Calculated properties

Within GFN1-xTB (tight binding), ordered W0.25Mo0.75S2 (space group No. 44) (-1% biaxial strain in the (010) plane) is found to have a hole conductivity effective mass (directional harmonic mean) of 1.231 mₑ.